BI3/Mo(321) by optB88-vdW//rev-vdW-DF2 (remark: the same calculation in rev-vdW-DF2 missed its lab check on binding energies; an adsorbate has partly split; some starts fell apart, so it may be short-lived) => free energy of adsorption with harmonic vibrational contributions at 200 °C and 10 Pa -1.08 eV, free energy of adsorption with harmonic vibrational contributions at 300 °C and 10 Pa -0.84 eV, free energy of adsorption with harmonic vibrational contributions at 400 °C and 10 Pa -0.60 eV
O2 on Si/Ti-terminated Ti5Si3(0001) by r2SCAN+rVV10//rev-vdW-DF2 (remark: the same calculation in rev-vdW-DF2 missed its lab check on binding energies; run without spin, with rev-vdW-DF2's change with spin added; the program warned about an electronic state; some starts fell apart, so it may be short-lived) => free energy of adsorption with harmonic vibrational contributions at 200 °C and 10 Pa -1.05 eV, free energy of adsorption with harmonic vibrational contributions at 300 °C and 10 Pa -0.80 eV, free energy of adsorption with harmonic vibrational contributions at 400 °C and 10 Pa -0.56 eV
CH3NH2(ads) on Al-terminated CuAl2(001), θ phase by r2SCAN+rVV10//rev-vdW-DF2 (remark: the same calculation in rev-vdW-DF2 missed its lab check on binding energies) => free energy of adsorption with harmonic vibrational contributions at 200 °C and 10 Pa 0.02 eV, free energy of adsorption with harmonic vibrational contributions at 300 °C and 10 Pa 0.26 eV, free energy of adsorption with harmonic vibrational contributions at 400 °C and 10 Pa 0.50 eV
RuF4 adsorbed on Al-terminated RuAl(100) by r2SCAN+rVV10//rev-vdW-DF2 (remark: the same calculation in rev-vdW-DF2 missed its lab check on binding energies) => free energy of adsorption with harmonic vibrational contributions at 200 °C and 10 Pa -6.99 eV, free energy of adsorption with harmonic vibrational contributions at 300 °C and 10 Pa -6.68 eV, free energy of adsorption with harmonic vibrational contributions at 400 °C and 10 Pa -6.39 eV
adsorbed SiHCl3 on Si–Ti-terminated C54-TiSi2(131) (lattice constants ordered a < b < c) by rev-vdW-DF2 (remark: this method missed its lab check on binding energies) => free energy of adsorption with harmonic vibrational contributions at 200 °C and 10 Pa 0.26 eV, free energy of adsorption with harmonic vibrational contributions at 300 °C and 10 Pa 0.50 eV, free energy of adsorption with harmonic vibrational contributions at 400 °C and 10 Pa 0.74 eV
SiCl3N(CH3)2* on Si-terminated Mo5Si3(110) by r2SCAN+rVV10//rev-vdW-DF2 (remark: the same calculation in rev-vdW-DF2 missed its lab check on binding energies) => free energy of adsorption with harmonic vibrational contributions at 200 °C and 10 Pa 0.73 eV, free energy of adsorption with harmonic vibrational contributions at 300 °C and 10 Pa 0.99 eV, free energy of adsorption with harmonic vibrational contributions at 400 °C and 10 Pa 1.26 eV
CF2O/Ir(211) by r2SCAN+rVV10//rev-vdW-DF2 (remark: the same calculation in rev-vdW-DF2 missed its lab check on binding energies) => free energy of adsorption with harmonic vibrational contributions at 200 °C and 10 Pa -0.08 eV, free energy of adsorption with harmonic vibrational contributions at 300 °C and 10 Pa 0.18 eV, free energy of adsorption with harmonic vibrational contributions at 400 °C and 10 Pa 0.43 eV
SiCl3OC(CH3)(CHC(CH3)(O)) adsorbed on Si-terminated PtSi(011) (axes b < a < c) by RPBE//rev-vdW-DF2 (remark: the same calculation in rev-vdW-DF2 missed its lab check on binding energies; a lower, chelated state may have been missed) => free energy of adsorption with harmonic vibrational contributions at 200 °C and 10 Pa 0.40 eV, free energy of adsorption with harmonic vibrational contributions at 300 °C and 10 Pa 0.71 eV, free energy of adsorption with harmonic vibrational contributions at 400 °C and 10 Pa 1.01 eV